Formula & Symmetry & Functional & Remark & InGaSSe₂–AlInSSe₂ mixing energy (Cc endmembers as reference) [meV atom⁻¹] \\
\hline
AlIn2GaS2Se4 & P1 & HSE06 & doubtful: it includes the strain energy of another functional's geometry & 0.370 \\